trigonal TiPBr (P3m1, no. 156), -1.5% (0001) biaxial strain | GW (G₀W₀@PBE) | calculated E$_{g}$ 1.47 eV
tetragonal BaTiO$_{3}$ (P4mm, no. 99) | DFT-r2SCAN (remark: doubtful: it includes the strain energy of another functional's geometry) | ΔE (vs. R3m phase) 1.88 meV/atom